{"formula": "tetragonal MoRh6Ga intermetallic", "sg": "P4/mmm, tetragonal", "xc": "r²SCAN", "number of 4p electrons per gallium atom in filled states": 2.1, "E_F-referenced center of mass of the occupied Ga 4p partial DOS [eV]": -3.96}
{"formula": "monoclinic C4H12Cu2F4N2O4", "sg": "C2/c, monoclinic", "xc": "r²SCAN+rVV10", "number of 2p electrons per carbon atom in filled states": 2.4, "centre of gravity of the occupied C 2p states with respect to the top of the valence band [eV]": -5.67, "number of 2p electrons per oxygen atom in filled states": 5.0, "centre of gravity of the occupied O 2p states with respect to the top of the valence band [eV]": -5.46, "number of 2p electrons per fluorine atom in filled states": 5.7, "centre of gravity of the occupied F 2p states with respect to the top of the valence band [eV]": -4.02}
{"formula": "La4Bi2N2S", "sg": "C2/m", "xc": "r²SCAN+rVV10", "number of 6p electrons per bismuth atom in filled states": 3.6, "E_F-referenced center of mass of the occupied Bi 6p partial DOS [eV]": -1.93, "number of 2p electrons per nitrogen atom in filled states": 3.8, "E_F-referenced center of mass of the occupied N 2p partial DOS [eV]": -2.47, "number of 3p electrons per sulfur atom in filled states": 4.5, "E_F-referenced center of mass of the occupied S 3p partial DOS [eV]": -4.06}
{"formula": "monoclinic CuV2(PO4)3", "sg": "C2, monoclinic", "xc": "r²SCAN+U", "number of 2p electrons per oxygen atom in filled states": 5.0, "E_F-referenced center of mass of the occupied O 2p partial DOS [eV]": -4.89}
{"formula": "La4SnBiO", "sg": "Cmcm", "xc": "r²SCAN+rVV10", "number of 5p electrons per tin atom in filled states": 3.0, "E_F-referenced center of mass of the occupied Sn 5p partial DOS [eV]": -1.54, "number of 6s electrons per bismuth atom in filled states": 1.6, "E_F-referenced center of mass of the occupied Bi 6s partial DOS [eV]": -10.86, "number of 6p electrons per bismuth atom in filled states": 3.7, "E_F-referenced center of mass of the occupied Bi 6p partial DOS [eV]": -2.42}
{"formula": "hexagonal NbPdSn intermetallic", "sg": "P6_3/mmc, hexagonal", "xc": "r²SCAN", "number of 4d electrons per niobium atom in filled states": 4.3, "E_F-referenced center of mass of the occupied Nb 4d partial DOS [eV]": -2.30, "number of 4d electrons per palladium atom in filled states": 9.3, "E_F-referenced center of mass of the occupied Pd 4d partial DOS [eV]": -3.93, "number of 5s electrons per tin atom in filled states": 1.3, "E_F-referenced center of mass of the occupied Sn 5s partial DOS [eV]": -8.57}
{"formula": "monoclinic thallium silver copper bromide (TlAgCuBr3)", "sg": "P2_1/m, monoclinic", "xc": "r²SCAN+rVV10", "number of 6s electrons per thallium atom in filled states": 1.9, "centre of gravity of the occupied Tl 6s states with respect to the top of the valence band [eV]": -4.49, "number of 6p electrons per thallium atom in filled states": 0.9, "number of 4d electrons per silver atom in filled states": 9.9, "centre of gravity of the occupied Ag 4d states with respect to the top of the valence band [eV]": -2.64, "number of 3d electrons per copper atom in filled states": 9.8}
{"formula": "monoclinic barium mercury palladium fluoride (BaHgPdF6)", "sg": "C2, monoclinic", "xc": "r²SCAN", "number of 5p electrons per barium atom in filled states": 6.0, "centre of gravity of the occupied Ba 5p states with respect to the top of the valence band [eV]": -10.40, "number of 5d electrons per mercury atom in filled states": 9.8, "centre of gravity of the occupied Hg 5d states with respect to the top of the valence band [eV]": -5.50, "number of 4d electrons per palladium atom in filled states": 8.4, "centre of gravity of the occupied Pd 4d states with respect to the top of the valence band [eV]": -1.88}